rhombohedral HfCoF6 [R-3] by PET-OMat-S (machine-learned potential) => minimum optical phonon frequency ω_min at the Γ point (imaginary modes negative) 36.73 cm-1
orthorhombic InCuNiPd [Pmmm] by DFT-LDA => minimum optical phonon frequency ω_min at the Γ point (imaginary modes negative) 111.5 cm-1